* monoclinic HfO₂(1̄11), OH-terminated with 2.3 terminal and 2.3 bridging groups per nm², where Br substitutes for OH at 0.8 per nm², recoil ejection of Br from the surface, outermost surface Br, 3-fold coordinated to Hf, kicked straight out along the normal, lateral cell area 1.31 nm², 0 K: PBEsol on r2SCAN geometries (remark: not checked against measurements) energy cost of removing a neutral bromine atom with all atomic positions fixed 5.07 eV
* Ni diffusion along the Σ5 (210)[001] symmetric tilt grain boundary in fcc Rh: RPBE (remark: the same calculation in r2SCAN missed its lab check) energy of substitutional Ni above the most favourable Ni configuration there 0.00 eV, energy difference between the substitutional Ni–vacancy pair on Rh sites and the most stable state of Ni there 1.01 eV, energy difference between the Ni interstitial or interstitialcy and the most stable state of Ni there 0.22 eV
* hexagonal La2O3 in P-3m1, Sn on La's site, net spin 0 μB at charge +1 and 1 μB at charge 0, in a metastable form at charge +1: r2SCAN + one-dimensional multiphonon theory with HSE06 coupling (remark: one charge is never the lowest (negative U); the host also self-traps holes; such values missed their lab check badly, and real capture can be far faster) σp (direct multiphonon, 300 K, q = 0) 3.5e-17 cm²
* In-Ga-O in the amorphous phase (In:Ga at. ratio 1:5), O atom (bonded to 3 Ga; 2.58 Å from the defect) at an O vacancy with two H 3.9 and 4.1 Å away (charge 0; as two H on metals; the missing O was bonded to 3 Ga; the metals nearest to the vacant site are Ga at 2.1 Å, Ga at 2.1 Å, Ga at 2.8 Å, Ga at 2.9 Å and Ga at 2.9 Å): HSE06 on r2SCAN geometries (remark: such values missed their lab check; a learned potential made the glass; includes a lasting rearrangement of the glass) ¹⁷O quadrupolar coupling constant C_Q 5.34 MHz